Calculations on AlF adlayer on the Ru(0001) surface (1.02 nm² cell) with harmonic free energies on rev-vdW-DF2 (remark: not checked against measurements; rough, and ignores reactions) yield a steady coverage at thermodynamic equilibrium under 10 Pa AlF at 300 °C of 13.8 per nm² and a steady coverage at thermodynamic equilibrium under 10 Pa AlF at 400 °C of 11.8 per nm². With harmonic free energies on optB88-vdW//rev-vdW-DF2, we obtain for NH3 on CoAl(110) with mixed Al/Co termination (0.91 nm² cell) (remark: not checked against measurements; rough, and ignores reactions) a steady coverage at thermodynamic equilibrium under 10 Pa NH3 at 200 °C of 0.0 per nm², a steady coverage at thermodynamic equilibrium under 10 Pa NH3 at 300 °C of 0.0 per nm² and a steady coverage at thermodynamic equilibrium under 10 Pa NH3 at 400 °C of 0.0 per nm². Calculations on an adlayer of NH3 on Al/Ni-terminated NiAl(110) (0.94 nm² cell) with harmonic free energies on r2SCAN+rVV10//rev-vdW-DF2 (remark: not checked against measurements; rough, and ignores reactions) yield a steady coverage at thermodynamic equilibrium under 10 Pa NH3 at 200 °C of 0.0 per nm², a steady coverage at thermodynamic equilibrium under 10 Pa NH3 at 300 °C of 0.0 per nm² and a steady coverage at thermodynamic equilibrium under 10 Pa NH3 at 400 °C of 0.0 per nm². With harmonic free energies on r2SCAN+rVV10//rev-vdW-DF2, we obtain for NH3 overlayer on θ-CuAl2(001) with Al termination (1.46 nm² cell) (remark: not checked against measurements; rough, and ignores reactions) a steady coverage at thermodynamic equilibrium under 10 Pa NH3 at 200 °C of 0.0 per nm², a steady coverage at thermodynamic equilibrium under 10 Pa NH3 at 300 °C of 0.0 per nm² and a steady coverage at thermodynamic equilibrium under 10 Pa NH3 at 400 °C of 0.0 per nm². With harmonic free energies on r2SCAN+rVV10//rev-vdW-DF2, we obtain for an atomic Cl adlayer on Si-terminated HfSi(210) (b < c < a) (1.07 nm² cell) (remark: not checked against measurements; rough, and ignores reactions; a lower bound, as no denser layer was counted) a steady coverage at thermodynamic equilibrium under 10 Pa Cl2 at 300 °C of 9.4 per nm² and a steady coverage at thermodynamic equilibrium under 10 Pa Cl2 at 400 °C of 9.4 per nm². With harmonic free energies on r2SCAN+rVV10//rev-vdW-DF2, we obtain for an adlayer of PF3 on Mo/Si-terminated tetragonal MoSi2(110) (1.25 nm² cell) (remark: not checked against measurements; rough, and ignores reactions; a lower bound, as no denser layer was counted) a steady coverage at thermodynamic equilibrium under 10 Pa PF3 at 200 °C of 5.6 per nm², a steady coverage at thermodynamic equilibrium under 10 Pa PF3 at 300 °C of 5.6 per nm² and a steady coverage at thermodynamic equilibrium under 10 Pa PF3 at 400 °C of 5.6 per nm². With harmonic free energies on rev-vdW-DF2, we obtain for an adlayer of atomic O on Ni/Si-terminated NiSi(010) (axes b < a < c) (1.16 nm² cell) (remark: not checked against measurements; rough, and ignores reactions; a lower bound, as no denser layer was counted) a steady coverage at thermodynamic equilibrium under 10 Pa O2 at 200 °C of 17.3 per nm², a steady coverage at thermodynamic equilibrium under 10 Pa O2 at 300 °C of 17.3 per nm² and a steady coverage at thermodynamic equilibrium under 10 Pa O2 at 400 °C of 17.3 per nm². With harmonic free energies on r2SCAN+rVV10//rev-vdW-DF2, we obtain for an adlayer of NH3 on Pt(111) (1.29 nm² cell) (remark: rough, and ignores reactions) a steady coverage at thermodynamic equilibrium under 10 Pa NH3 at 200 °C of 0.8 per nm², a steady coverage at thermodynamic equilibrium under 10 Pa NH3 at 300 °C of 0.8 per nm² and a steady coverage at thermodynamic equilibrium under 10 Pa NH3 at 400 °C of 0.0 per nm². With harmonic free energies on optB88-vdW//rev-vdW-DF2, we obtain for O-covered Ni(111) surface (atomic O adlayer) (0.85 nm² cell) (remark: not checked against measurements; rough, and ignores reactions) a steady coverage at thermodynamic equilibrium under 10 Pa O2 at 400 °C of 9.4 per nm². Calculations on an adlayer of NH3 on Mo(111) (1.2 nm² cell) with harmonic free energies on r2SCAN+rVV10//rev-vdW-DF2 (remark: rough, and ignores reactions) yield a steady coverage at thermodynamic equilibrium under 10 Pa NH3 at 200 °C of 0.8 per nm², a steady coverage at thermodynamic equilibrium under 10 Pa NH3 at 300 °C of 0.0 per nm² and a steady coverage at thermodynamic equilibrium under 10 Pa NH3 at 400 °C of 0.0 per nm².